Calculated properties

At the CHGNet 0.3.0 (machine-learned potential) level, Sr2HfFeO6 (No. 225) shows a cell volume per atom of 13.0 Å³/atom.
According to DFT-LDA, NiCuCl6 (R-3) has a DOS within ~0.2 eV of EF of 1.292 states/eV per atom.